Formula	Space group	Functional	Remark	Result
Sn4SiCGe4	#1	r2SCAN meta-GGA	-	lattice constant a 5.785 Å; b 6.989 Å; lattice constant c 7.065 Å; D_calc 5.594 g/cc; nearest-neighbor distance averaged over all atoms 2.307 Å; distance from germanium to the closest atom in its first coordination shell 2.415 Å
Nb2CoTa5	#44	HSE06 hybrid DFT	doubtful: it includes the strain energy of another functional's geometry	formation energy from the elements 0.08 eV/atom